| Crystal | Symmetry | System | Theory | Volume [Å³ per atom] |
|---|---|---|---|---|
| RbCa2Cl5 | Immm | under an applied pressure of 3 GPa | GGA-PBEsol | 24.1 |